At the r2SCAN on r2SCAN+rVV10 geometries level, a substrate-free Hf$_{0.5}$Zr$_{0.5}$O$_2$ film with a thickness of 6 cation layers, cut parallel to the (100) plane of the polar Pca21 crystal (polar axis c, Hf and Zr in alternate planes, 1×2 cell, bare, doped with 1 Y for Hf and 1 interstitial H per 51 Å² cell, dopants in the outermost cation layer at the face with the lower vacuum level before doping) (remark: not checked against measurements; the doped film is only metastable) shows an Y solution energy with bixbyite Y$_2$O$_3$ and H$_2$O as sources and monoclinic HfO$_2$ as sink of -1.366 eV per Y and a doping-induced change in the vacuum-level step (face with the higher undoped vacuum level minus face with the lower) of 1.24 eV.

At the PBEsol on r2SCAN+rVV10 geometries level, a substrate-free HfO$_2$ film with a thickness of 6 cation layers, cut parallel to the (100) plane of the polar Pca21 crystal (polarization along c, 1×2 supercell of 51 Å², unpassivated, 1 Y on Hf sites plus 1 H_i, dopants in the first subsurface cation layer) (remark: not checked against measurements; includes a move of the H to the surface) shows an Y solution energy with bixbyite Y$_2$O$_3$ and H$_2$O as sources and monoclinic HfO$_2$ as sink of -0.747 eV per Y and a ΔE$_{vac}$(doped) − ΔE$_{vac}$(undoped) with ΔE$_{vac}$ taken as dopant-side face minus far face of -1.49 eV.

At the one-shot HSE06 on r2SCAN+rVV10 orbitals and geometries level, a substrate-free ZrO$_2$ film with a thickness of 6 cation layers, cut parallel to the (001) plane of the polar Pca21 crystal (P ∥ c, 1×2 supercell of area 53 Å², 2 OH⁻/H⁺ adsorbate pairs on the +/− polar faces, 2 Y on Zr sites plus 1 V_O, dopants in the first cation layer at the + face) (remark: not checked against measurements; includes a lasting rearrangement of the host) shows a ΔE$_{sol}$ (host + bixbyite Y$_2$O$_3$ → doped host + monoclinic ZrO$_2$) of -0.231 eV per Y.